{"compound": "TaNbC2", "space_group": "P-6m2", "system": "(11-20) surface, 9.0 Å film", "method": "DFT (LDA)", "surface formation energy [J m⁻²]": 2.95}
{"compound": "Mg4ZnO5", "space_group": "C2/m", "system": "(100) surface, 12.9 Å film", "method": "DFT-PBEsol", "surface formation energy [J m⁻²]": 3.13}
{"compound": "rhombohedral CdZnO2(11-20)", "space_group": "#160", "system": "6.9 Å film", "method": "PBEsol+D3", "remark": "doubtful: it includes the strain energy of another functional's geometry", "surface formation energy [J m⁻²]": 1.13}
{"compound": "theta-alumina(100)", "system": "11.5 Å film", "method": "rSCAN", "remark": "doubtful: it includes the strain energy of another functional's geometry", "surface formation energy [J m⁻²]": 0.82, "expt.": "Al2O3 (phase not stated): mean surface energy = 0.905 J/m² (polycrystal)"}
{"compound": "trigonal InGaAlN3(11-20)", "space_group": "#156", "system": "8.2 Å film", "method": "PBE+D3", "remark": "doubtful: it includes the strain energy of another functional's geometry", "surface formation energy [J m⁻²]": 1.68}
{"compound": "orthorhombic tungsten diphosphide(010)", "system": "22.3 Å film", "method": "revPBE", "remark": "doubtful: it includes the strain energy of another functional's geometry", "surface formation energy [J m⁻²]": 1.23}
{"compound": "orthorhombic CoNiCu(010)", "space_group": "#44", "system": "3.5 Å film", "method": "DFT-PBEsol", "surface formation energy [J m⁻²]": 2.37}
{"compound": "orthorhombic Nb3N5(001)", "space_group": "#63", "system": "15.5 Å film", "method": "PW91", "remark": "doubtful: it includes the strain energy of another functional's geometry", "surface formation energy [J m⁻²]": 1.44}
{"compound": "T′-La2CuO4", "space_group": "I4/mmm", "system": "(100) surface, 7.9 Å film", "method": "MACE-MPA-0 (machine-learned potential)", "surface formation energy [J m⁻²]": 0.87}
{"compound": "orthorhombic TiNbSi4(010)", "space_group": "#38", "system": "3.6 Å film", "method": "DFT-PBEsol", "remark": "doubtful: it includes the strain energy of another functional's geometry", "surface formation energy [J m⁻²]": 2.35}
{"compound": "rhombohedral NaInSe2(11-20)", "space_group": "#166", "system": "4.0 Å film", "method": "DFT-PBEsol", "surface formation energy [J m⁻²]": 0.25}
{"compound": "tetragonal TeSe(110)", "space_group": "#123", "system": "17.2 Å film", "method": "PW91", "remark": "doubtful: it includes the strain energy of another functional's geometry", "surface formation energy [J m⁻²]": 0.13}
{"compound": "orthorhombic TaWMo(010)", "space_group": "#42", "system": "6.9 Å film", "method": "DFT (LDA)", "remark": "doubtful: it includes the strain energy of another functional's geometry", "surface formation energy [J m⁻²]": 3.52}
{"compound": "monoclinic yttrium tantalate (YTaO4)", "space_group": "#4", "system": "(100) surface plane, 5.1 Å film", "method": "DFT-PBE", "remark": "doubtful: it includes the strain energy of another functional's geometry", "surface formation energy [J m⁻²]": 0.99}
{"compound": "CaF2-type platinum dialuminide(110)", "system": "12.6 Å film", "method": "DFT-PBE", "surface formation energy [J m⁻²]": 1.31}
{"compound": "tetragonal Cs2CdF4(001)", "space_group": "#139", "system": "7.4 Å film", "method": "MACE-MPA-0+D3(BJ) (machine-learned potential)", "surface formation energy [J m⁻²]": 0.28}